First-principles data

[DFT-r2SCAN] Rh3IrP4Te4 (R3): volumetric mass density = 8.45 g/cm³, ΔE vs. competing phases = 47 meV/atom, cohesive energy Ec = 4.42 eV per atom
[r2SCAN+U] Al2CrV3O12 (C2/m): volumetric mass density = 3.84 g/cm³